Computed values

Within r²SCAN+rVV10, orthorhombic TaWSn₂S₈ [Pmm2] is found to have a mean density of states in a window of roughly ±0.4 eV centred on EF of 0.301 states/eV per atom.
Within DFT (r2SCAN), trigonal SnCSi₂Te₈ [P3m1] is found to have a mean density of states in a window of roughly ±0.4 eV centred on EF of 0.722 states/eV per atom.
Within DFT (PBEsol), orthorhombic MnFe₂Ni₉ [Cmmm] (+1.6% (001) biaxial strain) is found to have a mean density of states in a window of roughly ±0.4 eV centred on EF of 0.834 states/eV per atom, a spin polarization around the Fermi energy of -35.72 %, a largest on-site spin moment of 3.260 μ_B, an E(ε) − E(0) of 4.355 meV atom⁻¹ and an avg. in-plane stress (+ = tension) of 3.988 GPa.
orthorhombic ThReB₄ [Cmmm] (+1% (001) biaxial strain) was studied in TPSS, where its mean density of states in a window of roughly ±0.4 eV centred on EF equals 0.271 states/eV per atom.
monoclinic Pb₃PSb [P2] (P2 site ordering) was studied in WC, where its mean density of states in a window of roughly ±0.4 eV centred on EF equals 0.382 states/eV per atom.
Within DFT (r2SCAN), trigonal TiCrAlC [P3m1] (under 4 GPa) is found to have a mean density of states in a window of roughly ±0.4 eV centred on EF of 0.581 states/eV per atom.
hexagonal Hf₂Al₃C₄ [P6₃/mmc] (in the Ti₂Al₃C₄ lattice) was studied in DFT (PBE), where its mean density of states in a window of roughly ±0.4 eV centred on EF equals 0.092 states/eV per atom.
Within revPBE, orthorhombic AlB₅As₆ [Amm2] is found to have a mean density of states in a window of roughly ±0.4 eV centred on EF of 0.058 states/eV per atom.
Within DFT (r2SCAN), orthorhombic Ag₅In₃Bi₄ [Pmm2] is found to have a mean density of states in a window of roughly ±0.4 eV centred on EF of 0.364 states/eV per atom.
Within DFT (PBE), a sheet of TiTe₂ is found to have a mean density of states in a window of roughly ±0.4 eV centred on EF of 0.465 states/eV per atom.
Within revPBE, rhombohedral In [R3̄m] (remark: doubtful) is found to have a mean density of states in a window of roughly ±0.4 eV centred on EF of 0.489 states/eV per atom.
hexagonal CaCdZn₁₀ [P6/mmm] (uniaxial strain ∥ [112̄0]: +3.6%, transverse dimensions constant) was studied in DFT (r2SCAN), where its mean density of states in a window of roughly ±0.4 eV centred on EF equals 0.328 states/eV per atom and its uniaxial stress σ (positive in tension) equals 2.424 GPa.
Within DFT (PBEsol), trigonal TaNbN₂ [P321] (-1.5% [11̄00] uniaxial strain) is found to have a mean density of states in a window of roughly ±0.4 eV centred on EF of 0.121 states/eV per atom, an E(ε) − E(0) of 3.576 meV atom⁻¹ and a uniaxial stress σ (positive in tension) of -6.646 GPa.
Within PW91, LiFe6Ga4 [R-3m] (-4.5% biaxial strain in the (0001) plane) is found to have a mean density of states in a window of roughly ±0.4 eV centred on EF of 0.573 states/eV per atom, a spin polarization around the Fermi energy of -18.86 % and a largest on-site spin moment of 1.896 μ_B.
Within revTPSS, orthorhombic CdMnTe₂ [Pmmm] (remark: doubtful) is found to have a mean density of states in a window of roughly ±0.4 eV centred on EF of 0.185 states/eV per atom.
orthorhombic Ni₅AuZn₆ [Pmmm] (+2% (100) biaxial strain) was studied in DFT (r2SCAN), where its mean density of states in a window of roughly ±0.4 eV centred on EF equals 0.343 states/eV per atom.
Within DFT (r2SCAN), tetragonal Sr₃ZrMoO₇ [I4mm] is found to have a mean density of states in a window of roughly ±0.4 eV centred on EF of 0.158 states/eV per atom and a spin polarization around the Fermi energy of 78.85 %.
hexagonal ZrTiAs₂ [P6̄m2] (P6̄m2 chemical order, 27% hetero-pairs) was studied in DFT (PBEsol), where its mean density of states in a window of roughly ±0.4 eV centred on EF equals 0.423 states/eV per atom.
monoclinic NbWO₄ [P2₁/c] ([010], [001] shear strain component = +1.5%) was studied in DFT (PBE), where its mean density of states in a window of roughly ±0.4 eV centred on EF equals 0.940 states/eV per atom, its E(ε) − E(0) equals 0.355 meV atom⁻¹ and its σ_shear equals 0.744 GPa.
Within DFT (PBE), orthorhombic Hf₄Ti₄Si₅ [Cmmm] is found to have a mean density of states in a window of roughly ±0.4 eV centred on EF of 0.845 states/eV per atom.
WMoS4 [Pm] was studied in optB88-vdW, where its mean density of states in a window of roughly ±0.4 eV centred on EF equals 0.318 states/eV per atom.
Within DFT (PBEsol), rhombohedral RbTe₂Se₆ [R3̄m] (under 2 GPa) is found to have a mean density of states in a window of roughly ±0.4 eV centred on EF of 0.503 states/eV per atom.
Within DFT (PBE), trigonal GeSi₅C₅Sn [P3m1] (+1% (0001) biaxial strain) is found to have a mean density of states in a window of roughly ±0.4 eV centred on EF of 0.114 states/eV per atom, an E(ε) − E(0) of 2.186 meV atom⁻¹ and an avg. in-plane stress (+ = tension) of 2.793 GPa.
Within WC, cubic CsOs₂O₆ [Fd3̄m] is found to have a mean density of states in a window of roughly ±0.4 eV centred on EF of 0.612 states/eV per atom.
Within DFT (PBEsol), orthorhombic Co₂P (+2.4% (100) biaxial strain) (remark: doubtful) is found to have a mean density of states in a window of roughly ±0.4 eV centred on EF of 0.871 states/eV per atom.
hexagonal NaSb₃O₉ [P6/mmm] was studied in DFT (r2SCAN), where its mean density of states in a window of roughly ±0.4 eV centred on EF equals 0.499 states/eV per atom.
hexagonal La₇Ni₃ [P6₃mc] (+2% (101̄0) biaxial strain) was studied in optB86b-vdW, where its mean density of states in a window of roughly ±0.4 eV centred on EF equals 1.194 states/eV per atom.
Within DFT (PBE), monoclinic TaNbMo₂Ir₄Si₄ [Pm] (-2.4% (001) biaxial strain) is found to have a mean density of states in a window of roughly ±0.4 eV centred on EF of 0.512 states/eV per atom, a spin polarization around the Fermi energy of 3.46 % and a largest on-site spin moment of 0.254 μ_B.
trigonal Ti₃V₃Al₂C₄ [P3m1] was studied in DFT (PBE), where its mean density of states in a window of roughly ±0.4 eV centred on EF equals 0.445 states/eV per atom.
Ge2As2Te5 [P3m1] (P3m1 order with 29% unlike pairs) was studied in DFT-LDA, where its mean density of states in a window of roughly ±0.4 eV centred on EF equals 0.176 states/eV per atom.
hexagonal Nb₃Te₄ [P6₃/m] was studied in DFT (PBE), where its mean density of states in a window of roughly ±0.4 eV centred on EF equals 0.448 states/eV per atom.
Within DFT (r2SCAN), trigonal ZrSi₅Ge₆ [P3m1] (remark: doubtful) is found to have a mean density of states in a window of roughly ±0.4 eV centred on EF of 0.149 states/eV per atom.